[PBE0-D3(BJ)/SMD//B3LYP-D4] Si–Si scission by H2O(l) at SiF2-Si in a Si(100) cluster model (edge site, H-terminated Si10 cage), 3 additional explicit water molecules, pure water, associative mechanism (remark: this method missed its lab check): relative free energy of the product complex (PC) at 25 °C, with the sum of the isolated reactants set to zero = -59.4 kJ mol⁻¹
[DFT-r2SCAN] monoclinic (P21/c) ZrO2 with La on 6.25% of the cation sites, Ga on 6.25% of the cation sites and compensating vacancies on 3.12% of the O sites, stress-free, one quasi-random Zr28La2Ga2O62 cell (remark: not checked against measurements; the polar phase is strongly distorted): energy above the polar orthorhombic phase (Pca2_1) = -22.6 meV per formula unit
[RPBE//rev-vdW-DF2] elementary step N2H4* → 2 NH2* over Ru(0001) in the presence of 2.5 coadsorbed acac ligands per nm², 1.59 nm² cell, acac: acetylacetonate (remark: the clean surface's cell may differ in width): change in transition-state energy from the clean surface, with both energies relative to the gas = 0.09 eV
[ωB97M-V//ωB97X-D3(BJ)] the gas-phase dissociation TiO(OH)⁻ → TiO + OH⁻ (remark: not checked against measurements; a ground state's spin is unsure): energy change on dissociation at 0 K = 4.02 eV
[r2SCAN+rVV10] free-standing HfO2 slab (parent phase: monoclinic P21/c, orientation: (-111), cation layers: 6), bare, doped with 1 Ce for Hf per 44 Å² cell, dopants in the second cation layer (remark: not checked against measurements; the k-mesh can miss a band edge): dopant-side surface ionization potential = 6.84 eV, energy from the valence band maximum to the vacuum level at the far face = 6.84 eV, electron affinity (E_vac − EC), near-dopant face = 5.00 eV, electron affinity (EA) at the face farther from the dopants = 5.00 eV, calculated band gap (counting any surface states) = 1.84 eV
[LAK with a full core hole on r2SCAN geometries] amorphous In-Ga-Zn oxide (In:Ga:Zn = 4:1:1), O atom (neighbours Zn at 1.97 Å (which has 4 O), Zn at 2.08 Å (5 O), In at 2.12 Å (5 O), In at 2.21 Å (6 O)), defect-free, quenched sample 4, 1 eV broadening, energy scale calibrated to ZnO's measured peak (remark: not checked against measurements; a learned potential made the glass): maximum cross-section σ_max of the 1st of 2 O K-edge absorption peaks = 1.00 Mb, O K-edge XAS intensity at the top of peak 2 of 2 (as a cross section) = 1.00 Mb
[transition-state theory on rev-vdW-DF2//r2SCAN+rVV10] bare Ge(100), with buckled dimers (p(2×2)), etch step (*Ge)2(*GeF)GeF → (*Ge)2GeF2 + *Ge (F moving from its neighbour; once the site has reacted with 1 F2), 1.28 nm² cell (remark: r2SCAN+rVV10 missed its lab check on barriers): log10 of the rate constant for crossing the barrier (in s⁻¹) at 25 °C = -7.7, log10 of the rate constant for crossing the barrier (in s⁻¹) at 250 °C = 1.1, log10 of the rate constant for crossing the barrier (in s⁻¹) at 600 °C = 5.9
[r2SCAN+rVV10] α-cristobalite SiO2(101) with a single-silanol density of 4.9 nm⁻², band of the Mo-O stretch of O bonded to Mo and Si (mixed with the Si-O stretch of O bonded to Mo and Si; one mode per cell) at the reacting site after the step O-MoCl4* + H2O → O-MoCl3(OH)* + HCl (earlier: MoCl5 binds at O-H and loses Cl as HCl), 1.6 nm² per periodic cell (remark: not checked against measurements; the product may have lower forms): IR intensity per cell with the field normal to the surface = 340 km/mol
[LAK on r2SCAN geometries] amorphous multicomponent oxide with In, Ga and Zn cations in a mole ratio of 10:1:1, Zn atom (bonded to 3 O; to 4 O without the defect; 2.94 Å from the defect) at interstitial H (charge -1; as a hydroxyl; nearest metals In at 2.6 Å, Zn at 2.6 Å, In at 2.7 Å, In at 2.8 Å and Zn at 2.9 Å) (remark: such values missed their lab check; a learned potential made the glass; it may ionize in a larger cell; metals trap two of the electrons, and in HSE06 such forms are almost never as stable as charge +1): ⁶⁷Zn C_Q = 49.6 MHz
[r2SCAN+rVV10] t-phase ZrO2 (space group P42/nmc) with 6.25 cation% Ge, Zr30Ge2O64 SQS supercell, one configuration, matched to the polar phase's (111) plane at -1% biaxial strain, own lowest-energy orientation: mean Bader charge on Ge atoms = 2.50 e, mean Bader charge on Zr atoms = 2.70 e, mean Bader charge on O atoms = -1.34 e
[RPBE + transition-state theory with r2SCAN vibrations] VSi2 [P6222], Si self-interstitial (remark: the same calculation in r2SCAN missed its lab check on diffusion in compounds): log10 of the defect diffusion coefficient along the c axis in cm²/s at 300 °C = -7.9
[harmonic transition-state theory on rev-vdW-DF2] CH3CHCH(a) → CH2CHCH(a) + H(a) on the Si-terminated (10-12) face of TaSi2 (remark: this method missed its lab check on barriers): lg(k_fwd/s⁻¹) at 200 °C = -0.2, lg(k_fwd/s⁻¹) at 300 °C = 2.0, lg(k_fwd/s⁻¹) at 400 °C = 3.5, log₁₀(k_−1/s⁻¹), reverse step, per site with θ = 1 for each reacting adsorbate, T = 300 °C = 2.0